First-principles data

## orthorhombic barium bromide (001) [#62], 19.7 Å thick
GGA-PBEsol results
electron affinity (EA): 1.92 eV

## trigonal manganese zinc sulfide MnZnS$_2$ (11$\bar{2}$0) [#156], 5.8 Å thick
HSE results
remark: not the ground state
electron affinity (EA): 3.27 eV

## cadmium chloride (CdCl$_2$), Sb at the Cd position (SbCd) in a sheet, 14.3% Sb-doped
r²SCAN results
electron affinity (EA): 3.84 eV

## cadmium mercury telluride CdHgTe$_2$, (11$\bar{2}$0) thin film, ≈9-Å-thick layer, film plane {110} in the underlying cubic frame
GGA-PBEsol results
electron affinity (EA): 4.14 eV

## Ge2STe [R3m], (11-20) surface, 10.0 Å film
DFT-LDA results
electron affinity (EA): 4.28 eV

## InGaSe2 [P-3m1], sheet, 2 layers
PBE+D3(BJ) results
electron affinity (EA): 4.61 eV

## orthorhombic Cd3SSeTe (100) [No. 44], d_slab = 4.4 Å
r²SCAN results
electron affinity (EA): 3.65 eV

## trigonal mercury zinc sulfide HgZnS$_2$ (11$\bar{2}$0) [#156], 7.9 Å thick
HSE06@PBE results
electron affinity (EA): 4.07 eV

## MoSeTe [Cm], sheet, 2 layers
r2SCAN+rVV10 results
remark: doubtful
electron affinity (EA): 3.89 eV

## trigonal magnesium zinc selenide MgZnSe$_2$ (11$\bar{2}$0) [#156], 6.1 Å thick
GGA-PBE results
electron affinity (EA): 3.48 eV

## trigonal Sn$_2$GeSTe$_2$ (11$\bar{2}$0) [#156], 8.4 Å thick
GGA-PBEsol results
electron affinity (EA): 4.05 eV

## orthorhombic ZnGeN2 [Pna21], (100) surface, 5.4 Å film
GGA-PBEsol results
electron affinity (EA): 4.12 eV

## Al$_2$In$_3$GaTe$_2$Se$_4$, two-dimensional (2D) nanosheet
GGA-PBEsol results
remark: doubtful
electron affinity (EA): 4.17 eV

## cadmium selenide (CdSe), (110) thin film, ca. 13 Å thick, outermost selenium exchanged for tellurium
MS2 results
electron affinity (EA): 4.30 eV

## SnGe [R-3m], (0001) surface, 7.1 Å film, hydrogen-capped
rVV10 results
electron affinity (EA): 4.67 eV

## monoclinic tin germanide SnGe$_5$ (110) [#12], H-capped slab of thickness 7.9 Å
HSEsol results
electron affinity (EA): 3.33 eV